DFT results

Al/Al(111), single adatom at a B-type step with alternating Al and Mn edge atoms was studied in transition-state theory on RPBE with PBEsol's prefactor (remark: the same calculation in r2SCAN+rVV10 missed its lab check on barriers; the added element's arrangement is assumed; only a scale, as the barrier is under 3 kT), where its rate constant k(25 °C) per path for descent of the step by hopping equals 1e+11 s⁻¹, its rate constant k(100 °C) per path for descent of the step by hopping equals 1.6e+11 s⁻¹, its rate constant k(250 °C) per path for descent of the step by hopping equals 2.6e+11 s⁻¹ and its rate constant k(400 °C) per path for descent of the step by hopping equals 3.5e+11 s⁻¹.